DFT results

* amorphous SiO2 with 4.1 OH per nm², etch step (*O)3SiF + CH3F(g) → (*O)2SiF2 + *OCH3 (CH3F breaking the Si-O back bond), at the Si that starts bonded to F at 1.58, O at 1.60, O at 1.61 and O at 1.63 Å, whose 1.63 Å bond breaks, 1.45 nm² cell: r²SCAN+rVV10 (remark: one patch of a glass that a learned potential made; one site of one small amorphous model; the reference surface relaxed to a lower form; the surface is metastable, as it has a lower form; charges from the smooth valence density) Bader charge of the reacting O atom at the transition state -1.52 e, Bader charge of the reacting Si atom at the transition state 3.28 e, Bader charge of the reacting C atom at the transition state 0.16 e, Bader charge of the reacting F atom at the transition state -0.76 e